Calculated properties

r2SCAN+rVV10 run on C6H9N3O5S (Cc) finished: distance between the nearest hydrogen and nitrogen atoms = 1.02 Å, distance between the nearest carbon and hydrogen atoms = 1.08 Å, distance between the nearest oxygen and nitrogen atoms = 1.24 Å, shortest C–C distance = 1.39 Å, distance between the nearest oxygen and sulfur atoms = 1.44 Å
DFT-r2SCAN run on TmAlGe (Cmcm) finished: thulium 5d density of states at the Fermi energy per eV per thulium atom = 0.34, aluminum 3p density of states at the Fermi energy per eV per aluminum atom = 0.087, germanium 4s density of states at the Fermi energy per eV per germanium atom = 0.017, germanium 4p density of states at the Fermi energy per eV per germanium atom = 0.21